DFT results

hybrid DFT (HSE06) gives CuAgZnSiSe4 (I-4) (remark: without LO-TO splitting) a top optical phonon of 415 cm-1.